1. cubic TaC [Fm$\bar{3}$m]: PBEsol on rescaled r²SCAN geometries (remark: not checked against measurements) bulk ballistic conductance per area at 300 K (along [011]) 1.08 ×10¹⁵ S/m²
2. trigonal Cu$_{2}$Al$_{3}$ [P$\bar{3}$m1]: RPBE on rescaled r²SCAN geometries (remark: not checked against measurements) bulk ballistic conductance per area at 300 K (along [2-1-10]) 0.608 ×10¹⁵ S/m²
3. cubic RuSi [Pm$\bar{3}$m]: PBEsol + non-self-consistent spin-orbit coupling on rescaled r²SCAN geometries (remark: not checked against measurements) bulk ballistic conductance per area at 300 K (along [111]) 0.434 ×10¹⁵ S/m²
4. Nb3Al [Pm-3n]: r2SCAN meta-GGA (remark: not checked against measurements) bulk ballistic conductance per area at 300 K (along [1-10]) 1.00 ×10¹⁵ S/m²
5. trigonal Pd$_{2}$Al$_{3}$ [P$\bar{3}$m1]: r2SCAN meta-GGA (remark: not checked against measurements) bulk ballistic conductance per area at 300 K (along [10-10]) 0.548 ×10¹⁵ S/m²